tetragonal intermetallic RhCd2 (P4/mmm), ε_biaxial = -0.8%, strain plane (001); r2SCAN+rVV10; density of states within about 0.4 eV of the Fermi level: 0.355 states/eV per atom
InGaAlP3 (Imm2); DFT-PBEsol; formation energy: -0.38 eV per atom